Within HSE06 hybrid DFT, α-VO(SO4) [P4/n] is found to have a theoretical energy gap of 3.73 eV.